We ran HSE on a carbon–tin defect pair (CO–SnHf) in monoclinic HfO2 (charge +1, spin 1/2, on the O site with 3 Hf at a mean 2.08 Å, about C1 symmetry, nucleus: O with 2 Hf at 1.99 to 2.10 Å and 1 Sn at 2.06 Å, 2.8 Å from the atom with the most spin) (remark: this charge is never the stable one) and found that its net p spin on the atom (in its PAW sphere) is 0.013 electrons.